DFT results

PBEsol predicts that F solute at the Σ17 (530)[001] symmetrical tilt GB in bcc W (area per solute atom of 0.88 nm²) (remark: the same calculation in r2SCAN missed its lab check) has a solute binding energy at the most stable site relative to a substitutional site in bulk W, negative if bound of -2.83 eV.